DFT results

compound, symmetry, system, functional, remark, result
CaTi2O4, Cmcm, "Ba substituting for Ca, 1 in 6", r²SCAN, -, density of states within about 0.4 eV of the Fermi energy 0.405 states/eV per atom
monoclinic ScGe (scandium monogermanide), C2/c, -, HSE06, -, density of states within about 0.4 eV of the Fermi energy 0.390 states/eV per atom
SrAl, C2/m, -, v2-sregTM, -, density of states within about 0.4 eV of the Fermi energy 0.702 states/eV per atom
YMnGe, Pnma, "neutral Ge vacancy, 24-atom cell", r²SCAN, -, density of states within about 0.4 eV of the Fermi energy 0.673 states/eV per atom; net spin magnetic moment per cell 0.098 μ_B; largest atomic spin magnetic moment 4.057 μ_B
hexagonal Hf₅Si₃, P6₃/mcm, -, r2SCAN+SOC, -, density of states within about 0.4 eV of the Fermi energy 0.465 states/eV per atom
Ni3Cu3S8, R-3m, "Au substituting for Cu (6-fold site), 1 in 6", r²SCAN, -, density of states within about 0.4 eV of the Fermi energy 0.615 states/eV per atom
rhombohedral Ti₃CrTe₈, R3̄m, "neutral oxygen interstitial (Oᵢ), calculated in a cell of 24 atoms", r2SCAN+rVV10, -, density of states within about 0.4 eV of the Fermi energy 0.373 states/eV per atom; spin polarisation in the vicinity of the Fermi level 7.33 %; net spin magnetic moment per cell 5.76 μ_B; largest atomic spin magnetic moment 3.085 μ_B
orthorhombic TiTaCo₄Pt₂, Pmm2, "neutral vacancy on the cobalt sublattice (V_{Co}) (site 1 of 4), calculated in a cell of 32 atoms", r²SCAN, doubtful, density of states within about 0.4 eV of the Fermi energy 0.500 states/eV per atom; spin polarisation in the vicinity of the Fermi level -57.28 %; net spin magnetic moment per cell 10.03 μ_B; largest atomic spin magnetic moment 1.542 μ_B